Computed values

We ran DFT-r2SCAN on La2Nb2Ge2N (I4/mmm) and found that its average atomic basin volume of lanthanum from Bader analysis is 25.0 Å3, its average atomic basin volume of niobium from Bader analysis is 15.0 Å3, its average atomic basin volume of germanium from Bader analysis is 27.6 Å3 and its average atomic basin volume of nitrogen from Bader analysis is 11.3 Å3.